Crystal; Space group; Method; Directionally averaged hole effective mass (harmonic mean) [m_0]
hafnium orthosilicate (HfSiO₄); No. 115; PBEsol; 3.420